Computed values

| crystal | case | method | remark | result |
|---|---|---|---|---|
| bond scission of adsorbed CHNHC that gives CHNC* and H* on ruthenium (10-11) | - | harmonic transition-state theory on rev-vdW-DF2 | this method missed its lab check on barriers | log10 kf(200 °C) in s⁻¹ 3.5; log10 kf(300 °C) in s⁻¹ 5.2; log10 kf(400 °C) in s⁻¹ 6.5; log10 of the reverse rate constant in s⁻¹ at 300 °C, per site at unit coverages 3.0 |
| reaction of adsorbed N₂H₄ with adsorbed Cl to give adsorbed NH₂NH and adsorbed HCl on Mo(110) pre-covered with 5.3 Cl atoms per nm² | 1.12 nm² cell | harmonic transition-state theory on rev-vdW-DF2 | this method missed its lab check on clean surfaces' barriers; the layer rearranges into a higher form than its reference, and a lower one may exist | log10 of the forward rate constant in s⁻¹ at 200 °C, per site at unit coverages 1.1; log10 of the forward rate constant in s⁻¹ at 300 °C, per site at unit coverages 3.3; log10 of the forward rate constant in s⁻¹ at 400 °C, per site at unit coverages 4.9 |